compound; symmetry; case; functional; remark; result
trigonal Cd2HgS2Se(11-20) surface; P3m1; 8.5-Å-thick slab; HSE06; -; electron affinity 4.30 eV
rhombohedral PtNi(11-20) surface; R-3m; 9.4-Å-thick slab; PBEsol; -; surface energy 2.37 J/m2
Bi2InSbTe6; Pm; -; PBE+D3(BJ); -; energy of formation -0.20 eV/atom
trigonal SnGe4C(11-20) surface; P3m1; 3.9-Å-thick slab; PBE; -; surface energy 0.34 J/m2
NbW3Te8; Pm; -; r2SCAN+rVV10; -; density of states within about 0.4 eV of the Fermi level 0.270 states/eV per atom
anatase IrO2; I41/amd; (110) surface, 5.5 Å film; r2SCAN+D3(BJ); -; electron affinity 5.46 eV
tetragonal TaRb3O8; I-42m; neutral missing rubidium atom (12-fold site), 24-atom supercell, elemental reference states; r2SCAN; -; defect formation energy 4.54 eV
FeTi2S4; C2/m; (001) surface, 5.0 Å film; PBEsol; doubtful; work function 5.10 eV
β-Ga2O3(100) surface; C2/m; 11.9-Å-thick slab; PBE; -; ionization energy 7.16 eV
monoclinic RhIr3(010) surface; C2/m; 5.4-Å-thick slab; LDA; -; work function 4.88 eV
AlTaO4; -; (001) film, about 10 Å thick, with Te for the outermost O; HSEsol; -; computed band gap 0.58 eV
hexagonal CuScSi(10-10) surface; P-62m; 5.5-Å-thick slab; PBEsol; -; "mean distance to the nearest neighbour 2.517 Å; distance between the film's outermost nuclei 4.571 Å; shortest distance between two atoms 2.428 Å"
TiSSe; -; iron substitutional on titanium in a sheet, with 8.33% iron; LDA; -; "net spin moment of the cell 2 μB; largest spin moment on one atom 1.353 μB"
rhombohedral ZrZnO3; R3c; -; SevenNet-l3i5+D3(BJ) (machine-learned potential); -; energy of formation -2.54 eV/atom
orthorhombic AlTi2Si3(010) surface; Amm2; 7.2-Å-thick slab; PBEsol; -; density of states within about 0.2 eV of the Fermi level 0.645 states/eV per atom
InSb; -; (010) slab, thickness ~9 Å, Bi replacing the outermost Sb atoms; LDA; doubtful; density of states within about 0.2 eV of the Fermi level 0.431 states/eV per atom